Computed values

1. AgHgOI (P21/c): r²SCAN+rVV10 net moment 0.00 μB per atom
2. K3Ni2F7 (I4/mmm): r²SCAN+U net moment 0.00 μB per atom
3. Ba3AcAs3 (R3c): r²SCAN+rVV10 net moment 0.00 μB per atom
4. Na3Mn2FeSb3 (Cmme): DFT-r2SCAN volume 24.1 Å³ per atom
5. double perovskite LiLa2OsO6: a test of r²SCAN's magnetic order (no splitting calculated) mean altermagnetic splitting in HSE06 0.000 eV
6. RbTe (Pbam): r²SCAN+rVV10 energy of formation -1.03 eV per atom
7. Na3AlF6 (P21/c), element: Na, temperature: 800, vacancies: 2: PET-MAD, by classical dynamics log10 of Na's tracer diffusion coefficient (or its upper limit) at 800 K with 2% of its sites empty, in dynamics under a universal potential -6.43 cm²/s, log10 of Na's ionic conductivity (or its upper limit) at 800 K with 2% of its sites empty, in dynamics under a universal potential -1.48 S/cm, activation energy of Na's diffusion with 2% of its sites empty, in dynamics under a universal potential 0.28 eV
8. BaIr2As2 (I4/mmm): DFT-PBE volume 21.8 Å³ per atom
9. BaHfF6 (P21212): DFT-HSE06 calculated least direct gap 6.96 eV
10. Fe4HfN5 (R3m): DFT-r2SCAN volume 11.3 Å³ per atom
11. UNbB4 (Pbam): DFT-r2SCAN volume 11.1 Å³ per atom
12. Sr2CrSbO6 (Fm-3m): r²SCAN+rVV10 net moment 0.00 μB per atom